First-principles data

* Ni₂As (Cmc2₁): DFT-r2SCAN 3d orbital population per Ni atom (occupied states) 8.9, E_F-referenced center of mass of the occupied Ni 3d partial DOS -2.06 eV, 4s orbital population per As atom (occupied states) 1.6, E_F-referenced center of mass of the occupied As 4s partial DOS -12.54 eV, 4p orbital population per As atom (occupied states) 3.8, E_F-referenced center of mass of the occupied As 4p partial DOS -5.19 eV